First-principles data

AlAs2B3N6 (space group P3m1) (P = 8 GPa) was studied in PBE+D3(BJ), where its a equals 2.636 angstrom, its c lattice constant equals 19.06 angstrom, its mass per unit volume equals 4.245 g cm⁻³, its mean nearest-neighbour distance equals 1.710 angstrom, its minimum first-shell coordination distance d_min of As equals 1.852 angstrom and its d_max from As to its first coordination shell equals 2.016 angstrom.